First-principles data

Compound & Case & Method & Near-Fermi-level density of states (DOS, window half-width ≈ 0.2 eV) [states/eV per atom] & Total energy per atom referenced to zero strain [meV atom⁻¹] & Mean biaxial stress (tension positive) [GPa] \\
\hline
gamma-MoNi$_3$ & +2.4% biaxial strain in the (001) plane & hybrid DFT (HSE06) & 0.461 & 16.92 & 9.745 \\